First-principles data

HSE06 at r2SCAN's lattice predicts that the C_O–V_O complex in alpha-aluminum oxide (charge state 0, C1 symmetry) has an average distance between the defect C atom and 3 neighboring Al atoms of 1.867 Å.